DFT results

r²SCAN molecular dynamics predicts that the recoil ejection of SO2 from the surface of monolayer of MoS2, then modified (S replaced by 2 O: 5.7 per nm²) (kick along the outward normal to the group SO2 as a whole, which has 2 S-O bonds to the surface and whose S lies 0.71 Å below the highest atom, 1.40 nm² cell at 0 K) (remark: not checked against measurements; may be off, as the trajectory didn't conserve energy well) has an outward kinetic energy left to the SO3 once it has escaped (estimated after a recoil of 1.678 eV) of 0.07 eV.